Computed values

With r²SCAN, we obtain for the (010) surface of NaPd2AuSi2 in Imma a WF of 3.68 eV.

With r²SCAN, we obtain for the (221) surface of CsCl-type RuGa a WF of 4.78 eV.

Calculations on the (130) surface of SrPd4As2 in Cmmm with r²SCAN yield a WF of 3.90 eV.

Experimentally, YSi2 (phase not stated) has a work function of 3 eV. Calculations on the (170) surface of YSi2 in Cmmm with r²SCAN yield a WF of 4.03 eV.